Simulation summary

Crystal, System, Method, Remark, E(parent bulk) − E(monoclinic P21/c bulk) [meV per cation]
"c-ZrO₂ (110) slab in vacuum (Fm-3m, 7 cation layers)", "bare, held to its symmetry", one-shot HSE06 on r2SCAN+rVV10 orbitals and geometries, not checked against measurements, 174.4
"slab model of the orthorhombic Pbcn Hf₀.₅Zr₀.₅O₂ (111) surface (free-standing, 2 cation layers)", "indexed on a 4.9 × 5.7 × 5.2 Å cell, Hf and Zr in alternate planes, bare", LDA on r2SCAN+rVV10 geometries, not checked against measurements, 194.4